Compound & Symmetry & System & Method & Remark & Electron band mass [m_e] \\
\hline
ordered Ge$_{0.25}$Si$_{0.75}$O$_2$ & C2/m & (100) in-plane biaxial strain of -1% & DFT-PBEsol & - & 0.46 \\
ordered GeS$_{0.5}$Te$_{0.5}$ & Cm & (001) in-plane biaxial strain of +1% & DFT-r2SCAN & - & 0.24 \\
ordered In$_{0.5}$GaAl$_{0.5}$O$_3$ & Cm & (001) in-plane biaxial strain of +0.8% & DFT-PBE & - & 0.23 \\
ordered Pb$_2$Hf$_{0.5}$Zr$_{0.5}$SnO$_6$ & Amm2 & (100) in-plane biaxial strain of +0.5% & DFT-PBEsol & - & 0.34 \\
CoLiOSe & R3m & at 1.5 gigapascals & DFT-PBEsol & - & 1.86 \\
ordered In$_{0.625}$Ga$_{0.375}$N & P$\bar{4}$ & - & DFT-PBE & doubtful: the gap is so narrow that the bands may be inverted & 0.03 \\
Mg$_2$RbAsSe & I$\bar{4}$m2 & - & DFT-r2SCAN & - & 0.18 \\
ordered BaZr$_{0.5}$Ti$_{0.5}$O$_3$ & P4/mmm & at 8 gigapascals & PW91 & doubtful & 0.68 \\
MgZnSn2O6 & R3 & +3.6% biaxial strain in the (0001) plane & DFT-PBEsol & - & 0.20 \\
MoW$_2$O$_9$ & Cmmm & (001) in-plane biaxial strain of +3.6% & DFT-PBE & doubtful: the gap is so narrow that the bands may be inverted & 0.24 \\
YAlO3 & Imma & -0.75% uniaxial strain along [001] & DFT-PBE & - & 0.79 \\
GeSi$_2$N$_4$ & Cc & -2% axial strain in the [001] direction & PBE+D3(BJ) & - & 0.51 \\